First-principles data

Crystal, Space group, Case, Method, Remark, "Near-Fermi-level density of states (DOS, window half-width ≈ 0.2 eV) [states/eV per atom]"
ZrMoS4, Pmmn, "sheet, 1 layer", PBE+D3(BJ), -, 0.577
C49 TiSi2, No. 63, "(001) facet, slab thickness = 10.6 Å", revPBE, -, 0.310
TiHfCN, No. 160, "(11-20) facet, slab thickness = 7.8 Å", vdW-DF-cx, -, 0.285
SrBi3, -, "film with its surfaces parallel to the (111) planes, thickness ≈ 12 Å, Sn substituted for the outermost Bi", PW91, doubtful, 0.694
Pt, Fm-3m, "(001) surface, 9.9 Å film", GGA-PBE, -, 1.858
Hf3NbN4, No. 12, "(100) facet, slab thickness = 15.5 Å", rVV10, -, 0.425
CaBGeP, -, "film with its surfaces parallel to the (100) planes, with a thickness of about 8 Å, orientation given in the ordered crystal's own axes", r2SCAN meta-GGA, -, 0.251
TiMoN, Imma, "(110) surface, 5.9 Å film", DFT-LDA, -, 0.782
TiSSe, P3m1, "sheet, 3 layers", optB88-vdW, -, 0.232
Pt2Ga3, P-3m1, "(0001) surface, 5.3 Å film", GGA-PBE, doubtful, 0.288
WGeSi, No. 107, "(100) facet, slab thickness = 8.1 Å", r²SCAN+SOC, -, 0.518
ordered Si2.5Ge1.5C, No. 119, "(100) facet, slab thickness = 5.4 Å", GGA-PBE, -, 0.403